Simulation summary

dissociation of adsorbed O$_2$ into 2 adsorbed O on Rh(211) precovered with 1.7 hexafluoroacetylacetonate per nm², 1.78 nm² cell, hfac: hexafluoroacetylacetonate | harmonic transition-state theory on rev-vdW-DF2 (remark: this method missed its lab check on clean surfaces' barriers; the layer has a lower arrangement that the search missed; the search may have missed a lower arrangement of the layer) | log10(k$_1$/s⁻¹), forward step, T = 200 °C 10.8 | log10(k$_1$/s⁻¹), forward step, T = 300 °C 11.2 | log10(k$_1$/s⁻¹), forward step, T = 400 °C 11.5 | log10 of the reverse rate coefficient in s⁻¹ per surface site at 300 °C, for unit coverages of the reacting species -11.4